Calculated properties

Formula, System, Functional, Remark, Isotropic part of the ²⁵Mg hyperfine tensor [MHz], b(²⁵Mg) = (A∥ − a)/2 [MHz]
B1 magnesium oxide, "Sc–vacancy defect pair (ScMg–VMg), charge +1, spin 1, about C2v symmetry, nucleus: Mg with 6 O at 2.00 to 2.23 Å, 2.23 Å from the atom with the most spin, mean of 2 alike", PBEsol on HSE06 geometries, "HSE06, which gave the structure, may spread the hole too far; the isotropic part lacks core polarization", 1.43, -0.25
baddeleyite-type hafnium oxide, "Mg–Ti defect pair (MgHf–TiHf), charge -1, spin 1/2, about C1 symmetry, nucleus: Mg with 6 O at 2.09 to 2.28 Å, part of the defect, 2.16 Å from the atom with the most spin", DD-PBE0 on HSE06 geometries, this charge is never the stable one; the isotropic part lacks core polarization, 2.18, -0.26